Simulation summary

1. freestanding (001)-oriented HfO₂ thin film 6 cation layers thick, cut from the ferroelectric orthorhombic Pca2_1 phase, polar axis c, 1×2 cell, with 2 × (OH⁻ added on the positive face and H⁺ added on the negative face), doped with 1 Nb for Hf and 1 N for O per 52 Å² cell, dopants in the middle layers: LDA on r2SCAN+rVV10 geometries (remark: not checked against measurements) solution energy (taking up monoclinic NbON and giving off monoclinic HfO2) 0.580 eV per Nb